DFT results

m-HfO2, point defect As_Hf, charge -2, spin 1/2, about C1 symmetry, nucleus: O with 3 Hf at 2.04 to 2.14 Å, 3.31 Å from the atom with the most spin
functional: r2SCAN on HSE06 geometries
remark: this charge is never the stable one
electric quadrupole interaction constant eQV_zz/h of O-17: 0.73 MHz
net unpaired spin inside the atomic Voronoi polyhedron: 0.037 electrons